Simulation summary

Formula; Space group; Theory; Remark; Result
chalcopyrite BeSnAs2; I-42d; DFT-r2SCAN; -; "density 5.17 g/cm³; energy above competing phases -73 meV/atom; cohesive energy 3.43 eV/atom"
ZnBeO2; I-42d; DFT-HSE06; -; "lattice thermal conductivity in its best direction at 300 K by the Boltzmann equation in HSE06 27.57 W/(m K); rise in the lattice thermal conductivity in HSE06 at 300 K with one isotope of each element 5.5 %"
Cr2Mn3Ga; P-3m1; DFT-r2SCAN; -; net moment 0.78 μB/atom
MgBe2Se3; Cmc21; DFT-HSE06; -; "theoretical least direct gap 4.45 eV; density 3.91 g/cm³; energy above competing phases 33 meV/atom"
Zr3N; R-3c; r²SCAN, for the best-conducting or the mean polarisation; above a zero of ε1 at 0.67 eV that is too damped to count; energy of the lowest plasmon for the best-conducting or the mean polarisation 13.67 eV
Ba5Ag2; C2/c; DFT-r2SCAN; -; "density 4.45 g/cm³; cohesive energy 2.42 eV/atom; states at Fermi level 1.01 per eV per atom"
elpasolite Rb2KGaF6; Fm-3m; an independent-particle absorption spectrum (r²SCAN, shifted to HSE06's gap); -; "theoretical height of the onset of absorption above the band gap 0.39 eV; birefringence at 589 nm 0.000; refractive index at 589 nm 1.43"
Bi2CdO2Se2; P42/nmc; DFT-HSE06; -; theoretical least direct gap 2.15 eV